Simulation summary

compound, space group, case, functional, remark, result, experiment
cubic CaF2(110)/hexagonal AlN(11-20) stack, -, -, r²SCAN+rVV10, -, work of separation 1.32 J/m2; shortest film–substrate distance 1.77 angstrom; interfacial dipole energy -2.21 eV, -
"Cmcm ZrSi2(010) on P63/mcm Ti5Si3(0001), fit 4", -, -, r²SCAN+rVV10, -, work of separation 4.00 J/m2; shortest film–substrate distance 2.39 angstrom; contact potential 1.83 eV, -
Al0.4375Ga0.5625P/Al0.3125Ga0.6875P heterojunction grown on AlP(001), -, -, HSE06 with spin–orbit coupling, -, conduction band offset ΔE_c (positive if lower in Al0.4375Ga0.5625P) 0.0637 eV; valence band offset ΔE_v (positive if lower in Al0.3125Ga0.6875P) -0.0742 eV; calculated band gap of Al0.4375Ga0.5625P 2.21 eV; calculated band gap of Al0.3125Ga0.6875P 2.19 eV, -
P-1 Mg2V2O7(001) on I-42m Cu2ZnGeS4(110), -, -, r²SCAN+rVV10, -, work of separation 0.413 J/m2; shortest film–substrate distance 1.98 angstrom; interfacial dipole energy -0.548 eV, -
Ti2AlN, P63/mmc, -, r2SCAN meta-GGA, -, strain ε of the best symmetry-retaining coincidence lattice with ZnO(0001) 5.9 %; area of the smallest interface cell matching the ZnO(0001) substrate to within 2% 145 Å²; misfit strain ε on the ZnO(0001) substrate (optimal simple match with symmetry preserved) 8.7 %; in-plane strain for the best simple epitaxial match to (0001)-oriented ZnO 8.7 %, -
FeSi2, Cmce, -, r2SCAN meta-GGA, -, ΔH_f -0.28 eV/atom, "formation enthalpy -19.4 kcal/mol (β-lebeauite, 298 K)"
orthorhombic Co2Si(001)/monoclinic HgCdO2(11-1) stack, -, -, r²SCAN+rVV10, this method failed a lab check: work of separation, work of separation 2.03 J/m2, -
"tetragonal CoSn2(101) on a hexagonal AlN(10-10) substrate, lattice match 3", -, -, r²SCAN+rVV10 with HSE06 band edges, this method failed a lab check: a barrier's change between two metals on one substrate, Schottky barrier to the conduction band 3.12 eV; Schottky barrier to the valence band 2.53 eV, -
Fm-3m LaMg3(110) on Pnma Ca2Ge(011), -, -, r²SCAN+rVV10, -, shortest film–substrate distance 3.10 angstrom; interfacial dipole energy 1.24 eV, -
tetragonal ZrAl3(101)/rhombohedral GeTe(11-20) stack, -, -, r²SCAN+rVV10, -, shortest film–substrate distance 2.46 angstrom; interfacial dipole energy -0.545 eV, -
Be0.7Si0.3O1.3/4H-SiC gate stack, -, -, r2SCAN meta-GGA, a learned potential made the glass, dielectric layer mass density 2.30 g/cm3; ε_inf (insulator) 2.39, -
cubic Li2AgSb(110)/tetragonal SnO2(100) junction, -, -, r²SCAN+rVV10 with HSE06 band edges, -, valence band offset ΔE_v (positive if lower in SnO2) 3.82 eV; conduction band offset ΔE_c (positive if lower in SnO2) 1.63 eV, -
2D heterostructure CdI2/PtTe2, -, -, r²SCAN+rVV10 with HSE06 band edges, -, conduction band offset ΔE_c (positive if lower in PtTe2) 0.312 eV, -
"trigonal Nd2O3(0001)/tetragonal ZrSiO4(100) junction, lattice match 2", -, -, r²SCAN+rVV10 with HSE06 band edges, 4f levels left out, valence band offset ΔE_v (positive if lower in ZrSiO4) 1.18 eV; conduction band offset ΔE_c (positive if lower in ZrSiO4) -0.0372 eV, -
cubic LaP(100)/trigonal Hf2N2S(0001) stack, -, -, r²SCAN+rVV10, -, work of separation 1.07 J/m2; shortest film–substrate distance 2.57 angstrom; interfacial dipole energy -1.19 eV, -
Cu alloyed with Nb (T = 800 K), -, -, r2SCAN meta-GGA, -, ΔG_seg (bulk → GB) -0.675 eV; grain boundary segregation energy for the lowest-energy site -0.826 eV; volume change per dissolved impurity atom 8.15 Å3, -
cubic Xe(111)/cubic Na2Se(111) junction, -, -, r²SCAN+rVV10 with HSE06 band edges, -, valence band offset ΔE_v (positive if lower in Na2Se) -3.60 eV; conduction band offset ΔE_c (positive if lower in Na2Se) 0.421 eV, -
Rh2Ge/AlGaSb2(001) interface, -, -, r2SCAN meta-GGA, -, interface energy 0.0349 J/m2, -
Pnma MoO3(100) on Fm-3m Mg2Ge(111), -, -, r²SCAN+rVV10 with HSE06 band edges, -, valence band offset ΔE_v (positive if lower in Mg2Ge) -2.87 eV; conduction band offset ΔE_c (positive if lower in Mg2Ge) -0.0896 eV, -
rhombohedral PrAlO3(11-20)/tetragonal CuGaS2(110) stack, -, -, r²SCAN+rVV10, -, work of separation 1.38 J/m2; shortest film–substrate distance 1.89 angstrom; interfacial dipole energy -1.03 eV, -
SrPt2Al2, I4/mmm, (104) surface, r2SCAN meta-GGA, -, surface formation energy 1.13 J/m2, -
"cubic SrTiO3(100)/cubic Ge(110) stack, lattice match 3", -, -, r²SCAN+rVV10, -, work of separation 0.592 J/m2; shortest film–substrate distance 1.93 angstrom; interfacial dipole energy -0.660 eV, -
hexagonal ZnO(10-10)/tetragonal ZnCN2(110) stack, -, -, r²SCAN+rVV10, -, work of separation 0.943 J/m2; shortest film–substrate distance 1.97 angstrom; interfacial dipole energy -0.430 eV, -
Fm-3m Al(100) on P42/n Zr3Ge(100), -, -, r²SCAN+rVV10, -, work of separation 3.17 J/m2; shortest film–substrate distance 2.60 angstrom; contact potential 0.779 eV, -